Br6CaLiY in P-31c, trigonal, sodium substituting for calcium / r2SCAN+rVV10 with HSE06 band edges (remark: further charges may be stable) / PL band width W(300 K) for electron capture by the 0 state 0.60 eV
FO5SeSrV in Pbca, orthorhombic, fluorine-on-oxygen antisite defect, multiplicity 8, Wyckoff letter c, fractional position 0.05, 0.02, 0.37 / r2SCAN with HSE06 band edges / PL band width W(300 K) for electron capture by the +1 state 0.67 eV
N2OZr2 in P1, triclinic, cobalt substituting for zirconium, Wyck. 1a, frac. coords. 0.53 0.27 0.33 / r2SCAN with HSE06 band edges / luminescence band width at 300 K for capture of a hole by the defect with charge -2 0.50 eV
Nb2O15P4 in P21, monoclinic, hydrogen in an interstitial position / r2SCAN with HSE06 band edges / luminescence band width at 300 K for capture of a hole by the defect with charge 0 0.61 eV
1T-zirconium disulphide, niobium substituting for zirconium / r2SCAN+rVV10 with HSE06 band edges / luminescence band width at 300 K for capture of a hole by the defect with charge 0 0.30 eV
Rb2SrThS4 in P2/m, Th on Sr's site / r2SCAN+rVV10 with HSE06 band edges (remark: further charges may be stable) / luminescence band width at 300 K for capture of a hole by the defect with charge +1 0.38 eV
BiSnSbO6 in P-31c, N on O's site / r2SCAN with HSE06 band edges / PL band width W(300 K) for electron capture by the 0 state 0.61 eV
BFN2Sr2 in Pnma, orthorhombic, carbon substituting for nitrogen, multiplicity 4, Wyckoff letter c, fractional position 0.15, 0.25, 0.93 / r2SCAN with HSE06 band edges / PL band width W(300 K) for electron capture by the 0 state 0.55 eV
gamma-dimagnesium silicate, interstitial oxygen / r2SCAN with HSE06 band edges (remark: further charges may be stable) / luminescence band width at 300 K for capture of a hole by the defect with charge -2 0.78 eV
1T-hafnium(IV) sulfide in P-3m1, trigonal, phosphorus substituting for sulfur / DD-RSH-CAM / PL band width W(300 K) for electron capture by the 0 state 0.39 eV
B-Ta2O5 in C2/c, Au on Ta's site / HSE06 / PL band width W(300 K) for electron capture by the -1 state 0.73 eV
InSbSe in Cm, monoclinic, fluorine substituting for selenium, Wyck. 2a, frac. coords. 0.89 0 0.22 / r2SCAN+rVV10 with HSE06 band edges (remark: further charges may be stable) / luminescence band width at 300 K for capture of a hole by the defect with charge -1 0.31 eV
carlfriesite (CaO8Te3), chlorine substituting for oxygen, Wyckoff site 8f, x = 0.1, y = 0.24, z = 0.12 / r2SCAN with HSE06 band edges / luminescence band width at 300 K for capture of a hole by the defect with charge -1 0.64 eV
tetragonal dibarium magnesium disilicate, lithium substituting for magnesium / r2SCAN with HSE06 band edges (remark: further charges may be stable) / PL band width W(300 K) for electron capture by the 0 state 0.76 eV
ordered Hf0.5Zr0.5O2 in P21, monoclinic, phosphorus substituting for oxygen, Wyck. 2a, frac. coords. 0.43 0.14 0.37 / r2SCAN with HSE06 band edges (remark: further charges may be stable) / luminescence band width at 300 K for capture of a hole by the defect with charge -1 0.59 eV
strontium dioxide in C2/c, monoclinic, nitrogen substituting for oxygen / r2SCAN with HSE06 band edges / luminescence band width at 300 K for capture of a hole by the defect with charge -1 0.80 eV
CoS3Sb in Pnma, orthorhombic, fluorine substituting for sulfur, multiplicity 4, Wyckoff letter c, fractional position 0.28, 0.25, 0.21 / r2SCAN with HSE06 band edges / luminescence band width at 300 K for capture of a hole by the defect with charge 0 0.29 eV
Ca3In2O12Si3 in Ia-3d, cubic, cobalt substituting for indium / r2SCAN with HSE06 band edges (remark: further charges may be stable) / luminescence band width at 300 K for capture of a hole by the defect with charge -1 0.64 eV
MgSeTeZn in R3m, rhombohedral, selenium-site vacancy / r2SCAN+rVV10 with HSE06 band edges / PL band width W(300 K) for electron capture by the +2 state 0.52 eV
Cu2BeSiSe4 in I-42m, Ni on Cu's site / r2SCAN with HSE06 band edges (remark: further charges may be stable) / luminescence band width at 300 K for capture of a hole by the defect with charge -1 0.22 eV
4H-stannic sulfide, iron substituting for tin / r2SCAN+rVV10 with HSE06 band edges / luminescence band width at 300 K for capture of a hole by the defect with charge -1 0.28 eV
BaZrO3 in R-3c, interstitial Zr / r2SCAN with HSE06 band edges / luminescence band width at 300 K for capture of a hole by the defect with charge +3 0.55 eV
Cd2SeS in P-4m2, interstitial S / r2SCAN+rVV10 with HSE06 band edges / PL band width W(300 K) for electron capture by the +1 state 0.37 eV
Ca2ZrO4 in Pbam, Nb on Zr's site / r2SCAN with HSE06 band edges / luminescence band width at 300 K for capture of a hole by the defect with charge 0 0.72 eV
tetragonal strontium molybdate(VI), niobium substituting for molybdenum / r2SCAN with HSE06 band edges (remark: further charges may be stable) / PL band width W(300 K) for electron capture by the 0 state 0.65 eV
Sr2CaWO6 in P21/c, Li on Sr's site / r2SCAN with HSE06 band edges / PL band width W(300 K) for electron capture by the 0 state 0.75 eV
hafnium(IV) oxide in Pca21, orthorhombic, lead substituting for hafnium / r2SCAN with HSE06 band edges / luminescence band width at 300 K for capture of a hole by the defect with charge -1 0.64 eV
ordered Sc0.125Ga0.875N in Cm, monoclinic, carbon substituting for nitrogen, Wyck. 2a, frac. coords. 0.69 0 0.0 / HSE06 (remark: further charges may be stable) / PL band width W(300 K) for electron capture by the 0 state 0.48 eV
corundum-type Mg4O9Ta2, interstitial magnesium / HSE06 (remark: further charges may be stable) / luminescence band width at 300 K for capture of a hole by the defect with charge +1 0.76 eV
thorium nitride iodide in P4/nmm, tetragonal, manganese substituting for thorium / r2SCAN+rVV10 with HSE06 band edges (remark: further charges may be stable) / luminescence band width at 300 K for capture of a hole by the defect with charge -2 0.57 eV
4H-carborundum, nickel in an interstitial position / r2SCAN with HSE06 band edges (remark: further charges may be stable) / PL band width W(300 K) for electron capture by the +1 state 0.39 eV
yttrium cyanamide in R-3c, rhombohedral, zirconium substituting for yttrium / r2SCAN with HSE06 band edges / luminescence band width at 300 K for capture of a hole by the defect with charge 0 0.63 eV